According to r2SCAN meta-GGA, one excess Na atom in methyl-terminated silicate glass (SiCOH) having 2 methyl groups per 3 Si atoms (charge +1, mean over cells) (remark: the glass is a bond-switching model) has a Bader atomic charge of Na at the TS of the hop of 0.90 e, a total spin moment at the transition state (TS) of the hop of 0 Bohr magnetons, a distance from Na to its nearest atom at the transition state of migration of 2.18 Å and a host strain energy at the saddle point of the hop of 0.60 eV.